We ran r2SCAN and r2SCAN+rVV10 on C₄H₄O₄N₂ (#14) and found that its electronic permittivity is 3.27, its ionic permittivity is 1.13, its refractive index is 1.81, its birefringence is 0.644, its reflectance below the gap is 0.083 and its electronic polarisability is 14.2 Å³ per formula unit.